Simulation summary

Within mBEEF, FePt2Zn [P4/mmm] (remark: doubtful: it includes the strain energy of another functional's geometry) is found to have a formation enthalpy of -0.50 eV atom⁻¹. Within rVV10, Cl2 Pt1 S2 [C2/m] is found to have a formation enthalpy of -0.53 eV atom⁻¹. Within r²SCAN+D3(BJ)-ATM, F1 H4 Na5 [C2/m] is found to have a formation enthalpy of -0.85 eV atom⁻¹. CrPO5 [P4/n] was studied in rVV10, where its formation enthalpy equals -2.06 eV atom⁻¹. Within r2SCAN, nickel zirconium germanide (Ni<sub>2</sub>ZrGe<sub>2</sub>) [I4/mmm] is found to have a formation enthalpy of -0.58 eV atom⁻¹. Within HSE06, calcium tin selenide (Ca<sub>3</sub>SnSe<sub>4</sub>) [Pm-3m] is found to have a formation enthalpy of -1.76 eV atom⁻¹. Within PBEsol, the Ca-Pt-In compound Ca<sub>2</sub>Pt<sub>2</sub>In [C2/c] is found to have a formation enthalpy of -0.86 eV atom⁻¹. the Sr-Ag-Ga compound SrAg<sub>3</sub>Ga<sub>2</sub> [C2/m] was studied in PET-OMat-S (machine-learned potential), where its formation enthalpy equals -0.25 eV atom⁻¹. Within MS0, Al2 As3 In4 P3 [R3] (remark: doubtful: it includes the strain energy of another functional's geometry) is found to have a formation enthalpy of -0.38 eV atom⁻¹. copper phosphide (Cu<sub>2</sub>P) [P4/nmm] was studied in PET-MAD-S 1.6 (machine-learned potential), where its formation enthalpy equals -0.02 eV atom⁻¹. Within SevenNet-0 (machine-learned potential), Al1 In1 N4 Sc1 Y1 [Cm] is found to have a formation enthalpy of -1.09 eV atom⁻¹. the Ag-Cu-Al compound Ag<sub>2</sub>Cu<sub>3</sub>Al<sub>5</sub> [Cm] was studied in r2SCAN, where its formation enthalpy equals -0.12 eV atom⁻¹. the Sr-Ca-La-Ni compound SrCa<sub>2</sub>LaNi<sub>8</sub> [R3m] was studied in PBEsol, where its formation enthalpy equals -0.17 eV atom⁻¹. La3BiIn4O12 [Pm] was studied in PBEsol+D3 (remark: doubtful: it includes the strain energy of another functional's geometry), where its formation enthalpy equals -2.39 eV atom⁻¹. the Ta-W-Mo compound TaW<sub>4</sub>Mo<sub>5</sub> [P4/mmm] was studied in r2SCAN, where its formation enthalpy equals -0.06 eV atom⁻¹. Within r2SCAN, F3 Li3 Mo1 O3 [R3] is found to have a formation enthalpy of -2.76 eV atom⁻¹. Within r2SCAN, Al1 Ga1 S1 Te2 [Cc] is found to have a formation enthalpy of -0.64 eV atom⁻¹. Within PBEsol, Mn5Ir [P-62m] is found to have a formation enthalpy of -0.13 eV atom⁻¹. Cs2Hg2Br2ICl3 [Pm] was studied in PBEsol, where its formation enthalpy equals -1.17 eV atom⁻¹. Within PET-OMat-S (machine-learned potential), Ba1 Co4 Rh4 Sn8 Sr3 [I4mm] is found to have a formation enthalpy of -0.39 eV atom⁻¹. the Hf-Rh-Cu-Zn compound HfRhCuZn [F-43m] was studied in HSE06 (remark: doubtful: it includes the strain energy of another functional's geometry), where its formation enthalpy equals -0.50 eV atom⁻¹. the Hf-Zr-Au-Ag compound HfZrAu<sub>10</sub>Ag<sub>4</sub> [Cmmm] was studied in MS1 (remark: doubtful: it includes the strain energy of another functional's geometry), where its formation enthalpy equals -0.30 eV atom⁻¹. Within r²SCAN+SOC, the Sc-Ir-Al compound ScIrAl<sub>2</sub> [Cmcm] is found to have a formation enthalpy of -0.91 eV atom⁻¹. Within rVV10, Al3 As2 Sb1 [Pmn2<sub>1</sub>] (remark: doubtful: it includes the strain energy of another functional's geometry) is found to have a formation enthalpy of -0.35 eV atom⁻¹.